Simulation summary

HSE06 hybrid DFT gives the (110) CuGdS2 surface [#14] (9.3 Å thick film) an EA of 3.0 eV. r2SCAN meta-GGA gives a (10-10) surface slab of AgCl6Tl2V (~12 Å thick, indexed on the ordered crystal's axes, outermost Cl replaced by I) an EA of 5.2 eV.